copper atom replacing tungsten in a free-standing 2H-WSe2 monolayer by r2SCAN+rVV10 + SOC (remark: such values missed their lab check) => transition level above valence band (-1/-2) 1.75 eV, transition level below conduction band (-1/-2) -0.34 eV, transition level relative to the vacuum level (-1/-2) -3.34 eV
amorphous TiO2 with 4.1×10¹⁴ OH/cm², reaction Ru(tmm)(CO)3 → Ru(tmm)(CO)2* + CO (Ru(tmm)(CO)3 = tricarbonyl(trimethylenemethane)ruthenium) at a full inhibitor layer of aniline (bound by aniline + OH* → C6H6N* + H2O; 2.7 per nm²), less one molecule per cell,, 1.46 nm² cell, gas at 10 Pa by transition-state theory on optB88-vdW//r2SCAN+rVV10 (remark: not checked against measurements; an unconfirmed saddle; one patch of a glass that a learned potential made; with estimated vibrations) => log10 of the rate constant of the reaction from the adsorbed state in s⁻¹ (250 °C) -1.1
amorphous WO3 with 4.1 × 10¹⁴ OH/cm² (model of W native oxide), reaction O-H* + Mo(C6H6)2 → O-Mo(C6H6)(C6H6·H)*, 1.46 nm² cell by HSE06-D3(BJ)//r2SCAN+rVV10 (remark: r2SCAN+rVV10 missed its lab check on barriers; a lower path may exist; a spin crossing wasn't calculated; a structure isn't fully relaxed; its electronic state is in doubt; one patch of a glass that a learned potential made; the path was followed in a higher electronic state) => transition-state energy (relative to the separated reactants) -0.34 eV
Dy-substituted m-phase HfO2 (P21/c) with a Dy cation fraction of 18.8% and a compensating O-vacancy fraction of 4.69%, stress-free, one quasi-random Hf26Dy6O61 cell by LDA => mean static permittivity (at fixed strain) 16.8, lowest principal static permittivity (at fixed strain) 14.9, middle principal static permittivity (at fixed strain) 17.2, highest principal static permittivity (at fixed strain) 18.3
amorphous In-Zn-O with In:Zn = 1:3, O atom (bonded to 1 In and 3 Zn; 3.45 Å from the defect) at an O vacancy (charge 0; the missing O was bonded to 2 In and 2 Zn; nearest metals Zn at 1.5 Å, In at 1.9 Å, In at 2.4 Å, Zn at 2.6 Å and Zn at 3.0 Å) by HSE06 on r2SCAN geometries (remark: such values missed their lab check; a learned potential made the glass; it may ionize in a larger cell; includes a lasting rearrangement of the glass) => quadrupole coupling C_Q of ¹⁷O 2.22 MHz
methylated a-SiO2 (SiOCH model) with 2.8 Si-CH3 and 1.4 OH per nm², reaction O-H* + MoOCl4 → O-MoOCl3* + HCl, 1.45 nm² cell by rev-vdW-DF2//r2SCAN+rVV10 (remark: r2SCAN+rVV10 missed its lab check on barriers; one patch of a glass that a learned potential made; the slab may have a lower form) => activation barrier (from the adsorbed state) 0.66 eV, transition-state energy (relative to the separated reactants) 0.00 eV
H atom transfer from adsorbed CH3CHCH2 to the Si-terminated (112) surface of tetragonal WSi2, leaving CH3CHCH* by rev-vdW-DF2 (remark: this method missed its lab check) => activation barrier from the adsorbed reactant 1.11 eV, energy of the transition state relative to the gas-phase reactant -0.23 eV
Σ99 (771)[1-10] symmetric tilt grain boundary in rock-salt TiN by GGA-PBEsol (remark: not checked against measurements; a lower structure may exist) => grain boundary energy 1.902 J/m²
a-SiBCN (8 at.% H, Si28B24N54C8H10 supercell), one N2 molecule, at one cell's lowest site, centred 3.06 Å from the nearest atom of the undisturbed glass, closest contact N to H 2.64 Å, at rest by r2SCAN+rVV10 (remark: the glass is a bond-switching model; for the intact gas, which may also react with the glass) => harmonic wavenumber of the guest with the glass held still (highest mode) 2490 cm-1, harmonic wavenumber of the guest with the glass held still (2nd highest mode) 90 cm-1, harmonic wavenumber of the guest with the glass held still (3rd highest mode) 70 cm-1, harmonic wavenumber of the guest with the glass held still (4th highest mode) 50 cm-1, harmonic wavenumber of the guest with the glass held still (5th highest mode) 40 cm-1
the reaction SiH3N(CH3)2* → SiH2N(CH3)2* + H* on Si-terminated IrSi(011) (axes b < a < c) by harmonic transition-state theory on RPBE//rev-vdW-DF2 (remark: it probably has a faster way to split; the saddle is mainly another motion than the bond's breaking) => log10 of the backward rate constant in s⁻¹ (300 °C, per site at unit coverages) -0.6, log10 of the reaction probability per collision from the gas (300 °C) -4.6
NH2 on S's site in free-standing monolayer 2H-WS2 by dielectric-dependent range-separated hybrid r2SCAN => highest stable charge 1 e, lowest stable charge -1 e
the reaction Ti(N(CH3)2)4* → Ti(N(CH3)2)3* + N(CH3)2* on Si-terminated C54-TiSi2(111) precovered with 8.8 Cl per nm², 1.82 nm² cell by r2SCAN+rVV10//rev-vdW-DF2 (remark: the same calculation in rev-vdW-DF2 missed its lab check on clean surfaces' barriers; the surface itself rearranges; the layer rearranges into a higher form than its reference, and a lower one may exist; may include a further rebuilding of the surface; any barrier to entering the layer is left out; only an estimate, as no saddle converged) => energy of the transition state relative to the gas-phase reactant -0.51 eV